DFT results

According to rev-vdW-DF2, *RhCl$_{2}$ → *RhCl + *Cl over Rh(111) has a d$_{TS}$(Rh-Cl), breaking bond of 3.07 Å, a magnitude of the imaginary vibrational wavenumber at the saddle point, slab kept rigid of 55 1/cm, a total net Bader charge of the adsorbed species in the TS geometry of -0.53 e and a zero-point vibrational energy correction to the forward reaction barrier of -0.01 eV.
At the rev-vdW-DF2 level, the elementary step *RhCl(PF3)2 + *Al → *Rh(PF3)2 + *AlCl on the Al–Rh-terminated (110) surface of RhAl shows a d$_{TS}$(Rh-Cl), breaking bond of 2.57 Å, a Cl-Al bond length in the transition state (forming bond) of 3.17 Å, a magnitude of the imaginary vibrational wavenumber at the saddle point, slab kept rigid of 68 1/cm, a total net Bader charge of the adsorbed species in the TS geometry of -0.35 e and a zero-point vibrational energy correction to the forward reaction barrier of -0.02 eV.